r2SCAN predicts that La₃Pd₆Al₂ (Im3̄m) has a mean atomic volume of 20.6 Å^3/atom.
HSE06 gives ZrNBr (R3̄m) a calculated lowest direct bandgap of 3.05 eV.
r²SCANh predicts that LiAg₇Ga₈O₁₆ (P1) has a ΔE_f of -1.46 eV/atom.
r2SCAN gives RbHoO₂ (R3̄m) a ΔE_f of -3.00 eV/atom.
PBEsol gives TaCo₃Ga₂ (P3̄m1) a ΔE_f of -0.35 eV/atom.
HSEsol predicts that Cs₁₆Ag₈Sc₇GaBr₄₈ (Fm3̄m) has a volumetric mass density of 4.66 g/cc and an E_hull (compound itself excluded from the hull) of 11 meV per atom.
the study of a defect (r²SCAN, against HSE06's band edges) gives an O interstitial defect (Oᵢ) in CuHg₂BSe₄ (I4̄) a defect formation energy E_f (E_F at midgap, most favorable chemical potentials) of 2.78 eV and an energy to form the interstitial from its elemental reservoir at a mid-gap Fermi level of -1.21 eV.
r2SCAN predicts that ZrNiAs(013) surface (Pnma) (spin polarisation off) has a surface energy per unit area of 1.66 J m-2.